## α-Al2O3 (space group R-3c), C on Al's site next to C on Al's site, charge +4, Ci symmetry, local vibrational mode: the 6th highest of 6, mostly of atoms other than the defect's C and C
DFT-r2SCAN results
remark: its lab check passed, but had no case like this
harmonic isotopic shift Δν of the doubly labelled ¹³C₂ defect relative to the ¹²C₂ defect: -1.4 cm⁻¹